Ca4YIn5 intermetallic (space group P4/mmm), (0 0 1)-oriented surface, In-terminated, with Ca, In and Y beneath; DFT (r2SCAN); workfunction: 4.17 eV
NpAl2 intermetallic (space group Fd-3m), (1 1 0)-oriented surface, Al-terminated, with NpAl beneath; DFT (r2SCAN); workfunction: 4.21 eV